DFT results

* Ag2CdSnBr6 in R3, 119Sn Mössbauer spectrum: r²SCAN+rVV10 isomer shift against CaSnO3 or SnO2 (Sn) 4.21 mm/s, quadrupole splitting (Sn) -0.09 mm/s, field gradient Vzz (Sn) 1.11 ×10²¹ V/m², field gradient's asymmetry (Sn) 0.00
* CeGaSn2Cl8 in P-1, 119Sn Mössbauer resonance: r²SCAN isomer shift against CaSnO3 or SnO2 (Sn) 4.04 mm/s, quadrupole splitting (Sn) 1.08 mm/s, field gradient Vzz (Sn) -13.0 ×10²¹ V/m², field gradient's asymmetry (Sn) 0.19
* Cu2SnSiAs4 in I-4, 119Sn Mössbauer resonance: r²SCAN isomer shift against CaSnO3 or SnO2 (Sn) 2.03 mm/s, quadrupole splitting (Sn) 0.12 mm/s, field gradient Vzz (Sn) -1.43 ×10²¹ V/m², field gradient's asymmetry (Sn) 0.00
* Cs2SnAs2S6 in P-3m1, 119Sn Mössbauer resonance: r²SCAN+rVV10 isomer shift against CaSnO3 or SnO2 (Sn) 1.26 mm/s, quadrupole splitting (Sn) 0.13 mm/s, field gradient Vzz (Sn) -1.62 ×10²¹ V/m², field gradient's asymmetry (Sn) 0.00
* RhAgSn4 in I4/mcm, 119Sn Mössbauer resonance: r²SCAN isomer shift against CaSnO3 or SnO2 (Sn) 2.29 mm/s, quadrupole splitting (Sn) -0.61 mm/s, field gradient Vzz (Sn) 6.92 ×10²¹ V/m², field gradient's asymmetry (Sn) 0.61
* Mg2Au4Sn in C2/m, 119Sn Mössbauer spectrum: r²SCAN isomer shift against CaSnO3 or SnO2 (Sn) 2.09 mm/s, quadrupole splitting (Sn) -0.38 mm/s, field gradient Vzz (Sn) 4.20 ×10²¹ V/m², field gradient's asymmetry (Sn) 0.81
* Ni7Sn in Fm-3m, 119Sn Mössbauer spectrum: r²SCAN isomer shift against CaSnO3 or SnO2 (Sn) 1.41 mm/s, quadrupole splitting (Sn) 0.00 mm/s
* SnBiAs2 in R3m, 119Sn Mössbauer resonance: r²SCAN+rVV10 isomer shift against CaSnO3 or SnO2 (Sn) 2.52 mm/s
* BaCo2Sn2 in C2/c, 119Sn Mössbauer spectrum: r²SCAN isomer shift against CaSnO3 or SnO2 (Sn) 1.91 mm/s, quadrupole splitting (Sn) -1.63 mm/s, field gradient Vzz (Sn) 18.2 ×10²¹ V/m², field gradient's asymmetry (Sn) 0.71
* Hf3SnCN in P-3m1, 119Sn Mössbauer resonance: r²SCAN isomer shift against CaSnO3 or SnO2 (Sn) 1.95 mm/s, quadrupole splitting (Sn) 2.20 mm/s, field gradient Vzz (Sn) -26.6 ×10²¹ V/m², field gradient's asymmetry (Sn) 0.00
* Ag4Sn in I4/m, 119Sn Mössbauer resonance: r²SCAN isomer shift against CaSnO3 or SnO2 (Sn) 2.06 mm/s, quadrupole splitting (Sn) -0.12 mm/s, field gradient Vzz (Sn) 1.49 ×10²¹ V/m², field gradient's asymmetry (Sn) 0.00
* PdSnSb in F-43m, 119Sn Mössbauer resonance: r²SCAN isomer shift against CaSnO3 or SnO2 (Sn) 2.53 mm/s, quadrupole splitting (Sn) 0.00 mm/s
* BaZnSn in P63/mmc, 119Sn Mössbauer resonance: r²SCAN isomer shift against CaSnO3 or SnO2 (Sn) 1.83 mm/s, quadrupole splitting (Sn) 0.62 mm/s, field gradient Vzz (Sn) -7.46 ×10²¹ V/m², field gradient's asymmetry (Sn) 0.00
* YAuSnTe3 in P21/m, 119Sn Mössbauer resonance: r²SCAN+rVV10 isomer shift against CaSnO3 or SnO2 (Sn) 3.76 mm/s, quadrupole splitting (Sn) 0.55 mm/s, field gradient Vzz (Sn) -6.21 ×10²¹ V/m², field gradient's asymmetry (Sn) 0.66
* YPd5Sn2 in Immm, 119Sn Mössbauer spectrum: r²SCAN isomer shift against CaSnO3 or SnO2 (Sn) 1.81 mm/s, quadrupole splitting (Sn) 1.91 mm/s, field gradient Vzz (Sn) -23.1 ×10²¹ V/m², field gradient's asymmetry (Sn) 0.03
* alpha-PbSnF4 in P4/nmm, 119Sn Mössbauer spectrum: r²SCAN+rVV10 isomer shift against CaSnO3 or SnO2 (Sn) 3.19 mm/s, quadrupole splitting (Sn) 2.05 mm/s, field gradient Vzz (Sn) -24.8 ×10²¹ V/m², field gradient's asymmetry (Sn) 0.00
* Y3Rh9Sn3B2 in P-62m, 119Sn Mössbauer resonance: r²SCAN isomer shift against CaSnO3 or SnO2 (Sn) 1.37 mm/s, quadrupole splitting (Sn) -0.73 mm/s, field gradient Vzz (Sn) 8.43 ×10²¹ V/m², field gradient's asymmetry (Sn) 0.49
* MnIn4SnSe8 in R3m, 119Sn Mössbauer resonance: r²SCAN+rVV10 isomer shift against CaSnO3 or SnO2 (Sn) 3.38 mm/s, quadrupole splitting (Sn) 0.11 mm/s, field gradient Vzz (Sn) -1.29 ×10²¹ V/m², field gradient's asymmetry (Sn) 0.00
* ZnSnF4 in P-1, 119Sn Mössbauer resonance: r²SCAN isomer shift against CaSnO3 or SnO2 (Sn) 3.83 mm/s, quadrupole splitting (Sn) 1.61 mm/s, field gradient Vzz (Sn) -19.2 ×10²¹ V/m², field gradient's asymmetry (Sn) 0.27
* URhSn in P-62m, 119Sn Mössbauer spectrum: r²SCAN isomer shift against CaSnO3 or SnO2 (Sn) 1.71 mm/s, quadrupole splitting (Sn) -0.77 mm/s
* SnSb4O12 in I4/mmm, 119Sn Mössbauer spectrum: r²SCAN isomer shift against CaSnO3 or SnO2 (Sn) 0.14 mm/s, quadrupole splitting (Sn) 0.09 mm/s, field gradient Vzz (Sn) -1.03 ×10²¹ V/m², field gradient's asymmetry (Sn) 0.00
* PaOsSn in P-62m, 119Sn Mössbauer spectrum: r²SCAN isomer shift against CaSnO3 or SnO2 (Sn) 1.59 mm/s, quadrupole splitting (Sn) 0.59 mm/s, field gradient Vzz (Sn) -7.08 ×10²¹ V/m², field gradient's asymmetry (Sn) 0.27
* Hf2Ir5Sn in Pbam, 119Sn Mössbauer resonance: r²SCAN isomer shift against CaSnO3 or SnO2 (Sn) 1.17 mm/s, quadrupole splitting (Sn) 0.49 mm/s, field gradient Vzz (Sn) 5.12 ×10²¹ V/m², field gradient's asymmetry (Sn) 0.98
* RbSnBr2Cl in I4/mcm, 119Sn Mössbauer resonance: r²SCAN+rVV10 isomer shift against CaSnO3 or SnO2 (Sn) 4.14 mm/s, quadrupole splitting (Sn) -0.10 mm/s, field gradient Vzz (Sn) 1.22 ×10²¹ V/m², field gradient's asymmetry (Sn) 0.00